## reaction Co(CO)$_4$(g) + 6 SiH$_2$I$_2$(g) → CoSi$_2$(s) + 4 SiHI$_3$(g) + 4 CO(g) + 4 H$_2$(g)
ωB97M(2) with measured sublimation enthalpies and rev-vdW-DF2's formation energy of the solid results
remark: the same calculation in ωB97M-V missed its lab check
reaction enthalpy at 298 K: 1.17 eV

## PtF$_6$(g) + 3 N$_2$H$_4$(g) → Pt(s) + 3 NHNH(g) + 6 HF(g)
CCSD(T) with measured sublimation enthalpies results
reaction enthalpy at 298 K: -8.35 eV